DFT results

Formula & Symmetry & Theory & RPA exfoliation energy [meV/Å²] \\
\hline
Ge$_{2}$SeS & P2$_{1}$/m, no. 11 & the RPA on parting layers (on PBEsol's orbitals, with optB86b-vdW's spacing and relaxation) & 29.9 \\
AlSbO3 & R-3 & the RPA on parting layers (on PBEsol's orbitals, with r2SCAN+rVV10's spacing and relaxation) & 8.7 \\
MgSnO$_{4}$H$_{2}$ & Pm, no. 6 & the RPA on parting layers (on PBEsol's orbitals, with r2SCAN+rVV10's spacing and relaxation) & 77.9 \\
LiH$_{2}$AsO$_{4}$ & C2/c, no. 15 & the RPA on parting layers (on PBEsol's orbitals, with r2SCAN+D4's spacing and relaxation) & 37.7 \\
Re$_{3}$W$_{2}$O$_{2}$N$_{8}$H$_{5}$ & Cm, no. 8 & the RPA on parting layers (on PBEsol's orbitals, with r2SCAN+rVV10's spacing and relaxation) & 63.7 \\
PbS & Cmcm, no. 63 & the RPA on parting layers (on PBEsol's orbitals, with r2SCAN+rVV10's spacing and relaxation) & 27.4 \\
VO(PO4) & P4/n & the RPA on parting layers (on PBEsol's orbitals, with r2SCAN+D4's spacing and relaxation) & 20.1 \\
MoO3-II & P21/m & the RPA on parting layers (on PBEsol's orbitals, with r2SCAN+rVV10's spacing and relaxation) & 20.7 \\
CaP$_{2}$F$_{12}$ & P-4m2, no. 115 & the RPA on parting layers (on PBEsol's orbitals, with r2SCAN+rVV10's spacing and relaxation) & 5.0 \\
MoSiN$_{3}$H & R3m, no. 160 & the RPA on parting layers (on PBEsol's orbitals, with r2SCAN+D4's spacing and relaxation) & 31.7 \\
Ge$_{2}$As$_{2}$Te$_{5}$ & P-3m1, no. 164 & the RPA on parting layers (on PBEsol's orbitals, with r2SCAN+D4's spacing and relaxation) & 17.6 \\
Re$_{3}$Mo$_{2}$O$_{2}$N$_{8}$H$_{5}$ & Cm, no. 8 & the RPA on parting layers (on PBEsol's orbitals, with r2SCAN+rVV10's spacing and relaxation) & 52.0 \\
NaSnP & P63mc & the RPA on parting layers (on PBEsol's orbitals, with r2SCAN+rVV10's spacing and relaxation) & 64.9 \\
LiSbSeS & Pnma, no. 62 & the RPA on parting layers (on PBEsol's orbitals, with r2SCAN+rVV10's spacing and relaxation) & 44.6 \\
molybdenite (MoS$_{2}$) & P6$_{3}$/mmc, no. 194 & the RPA on parting layers (on PBEsol's orbitals, with r2SCAN+rVV10's spacing and relaxation) & 21.7 \\
claudetite I (As$_{2}$O$_{3}$) & - & the RPA on parting layers (on PBEsol's orbitals, with r2SCAN+D4's spacing and relaxation) & 12.5 \\
CuBiLiSbS$_{4}$ & Pmn2$_{1}$, no. 31 & the RPA on parting layers (on PBEsol's orbitals, with r2SCAN+D4's spacing and relaxation) & 55.1 \\
β-V$_{2}$O$_{5}$ & - & the RPA on parting layers (on PBEsol's orbitals, with r2SCAN+rVV10's spacing and relaxation) & 19.8 \\
Cd(NH3)2F2 & C2 & the RPA on parting layers (on PBEsol's orbitals, with r2SCAN+D4's spacing and relaxation) & 47.2 \\
ZnNH$_{2}$F & Pmm2, no. 25 & the RPA on parting layers (on PBEsol's orbitals, with r2SCAN+rVV10's spacing and relaxation) & 36.0 \\
BiHSe$_{2}$O$_{6}$ & Cmc2$_{1}$, no. 36 & the RPA on parting layers (on PBEsol's orbitals, with r2SCAN+D4's spacing and relaxation) & 7.5 \\
CaP2O6N2H6 & P-3 & the RPA on parting layers (on PBEsol's orbitals, with r2SCAN+rVV10's spacing and relaxation) & 94.4 \\